Task: estimate the MACE-MPA-0 (machine-learned potential) result for the point defect Vac<sub>W</sub><sup>×</sup> (site 4 of 4) in ordered WSe<sub>1.5</sub>Te<sub>0.5</sub> (Pmm2, #25) (24-atom cell, from the pure elements) (remark: doubtful: it includes the strain energy of another functional's geometry).
Answer: formation enthalpy 2.01 eV

Task: estimate the LDA result for a neutral Mg-on-Y antisite in Mg3YZn3 (P63/m) (28-atom cell, from the pure elements).
Answer: formation enthalpy 0.97 eV

Q: What does PBEsol give for the point defect Vac<sub>Cd</sub><sup>×</sup> in ordered Cd<sub>0.5</sub>Zn<sub>0.5</sub>S (P-4m2, #115) (32-atom cell, from the pure elements)?
A: The formation enthalpy is 3.76 eV.

Task: estimate the r2SCAN+D3(BJ)-ATM result for the point defect N<sub>i</sub><sup>×</sup> in VSe<sub>2</sub> (vanadium(IV) selenide) (P6<sub>3</sub>/mmc, #194) (36-atom cell, V-rich) (remark: doubtful: it includes the strain energy of another functional's geometry).
Answer: formation enthalpy 1.83 eV

Q: What does LDA give for the point defect O<sub>i</sub><sup>×</sup> in In<sub>5</sub>AlN<sub>5</sub>As (P1, #1) (24-atom cell, from the pure elements) (remark: doubtful: it includes the strain energy of another functional's geometry)?
A: The formation enthalpy is -1.03 eV.

Q: What does LDA give for the point defect Vac<sub>Pb</sub><sup>×</sup> (site 2 of 6) in ordered PbS<sub>0.5</sub>Se<sub>0.5</sub> (Cm, #8) (36-atom cell, from the pure elements) (remark: doubtful: it includes the strain energy of another functional's geometry)?
A: The formation enthalpy is 2.49 eV.

Q: What does r²SCAN give for a neutral Br vacancy in Tl5Te2Br (I4/mcm) (32-atom cell, from the pure elements)?
A: The formation enthalpy is 2.91 eV.

Task: estimate the PBEsol result for the point defect Vac<sub>Pd</sub><sup>×</sup> in SrPd<sub>2</sub>ZnGa (I-4m2, #119) (25-atom cell, from the pure elements).
Answer: formation enthalpy 1.48 eV

Task: estimate the r²SCAN result for a neutral Au-on-Mg antisite in BaMgAu (P-6m2) (24-atom cell, from the pure elements).
Answer: formation enthalpy -1.01 eV

Q: What does PET-OMat-S (machine-learned potential) give for the point defect Vac<sub>Ti</sub><sup>×</sup> in TiRuSi (Pnma, #62) (24-atom cell, from the pure elements)?
A: The formation enthalpy is 3.76 eV.

Q: What does PBEsol give for the point defect C<sub>i</sub><sup>×</sup> in HfVAl<sub>2</sub> (P4/mmm, #123) (32-atom cell, from the pure elements)?
A: The formation enthalpy is -0.25 eV.

Task: estimate the r2SCAN-L result for the point defect Ba<sub>Pb</sub><sup>×</sup> (site 1 of 2) in BaPb<sub>2</sub>Ti<sub>3</sub>O<sub>9</sub> (Pm, #6) (30-atom cell, from the pure elements) (remark: doubtful: it includes the strain energy of another functional's geometry).
Answer: formation enthalpy -4.09 eV